Calculated properties

Crystal & Method & Result \\
\hline
CH3C(CH2)OH adsorbed on the Ni/Si-terminated NiSi(111) surface & rev-vdW-DF2 & closest C(ads)–Si(surf) contact 1.93 Å; closest O(ads)–Si(surf) contact 1.94 Å; longest carbon-carbon bond length in the adsorbate 1.53 Å; adsorbate C–O bond length 1.53 Å \\
cyclo[CCCHCHCH] adsorbed on Si-terminated C49-TiSi2(021) (axes a < c < b) & rev-vdW-DF2 & closest C(ads)–Si(surf) contact 1.90 Å; closest C(ads)–Ti(surf) contact 2.43 Å; longest carbon-carbon bond length in the adsorbate 1.51 Å; longest intra-adsorbate C-H bond length 1.10 Å \\